{"compound": "Hf₃S₅Se", "space_group": "Cm", "system": "nanosheet, 2-layer slab", "method": "vdW-DF-cx", "remark": "doubtful", "E_vac − E_CBM [eV]": 5.2}
{"compound": "MgZnO₂ (magnesium zinc oxide)", "space_group": "P3m1", "system": "(112̄0) surface plane, 9.8 Å thin film", "method": "PBEsol+U", "E_vac − E_CBM [eV]": 3.7}